HSE06+D3 predicts that a 2D slab of zirconium disulfide (ZrS₂) (R3̄m) (3 layers thick) has an average nearest-neighbour interatomic distance of 2.557 Å, a thickness excluding van der Waals radii of 15.22 Å and an average interlayer spacing of 6.174 Å. optB88-vdW gives antimony at the tin position (site 3 of 3) in PdSn₄ (C2/m) (substitution level 1/24) (remark: doubtful: it includes the strain energy of another functional's geometry) a ΔE_sub of 0.22 eV. r²SCAN predicts that a neutral N vacancy in Ca3GeN3 (R-3) (28-atom cell, from the pure elements) has an energy of formation of 2.10 eV. r²SCAN gives the ordered BaSe₀.₅Te₀.₅(100) surface (Pmmn) (11.9 Å thick) a calculated band gap Eg of 1.74 eV.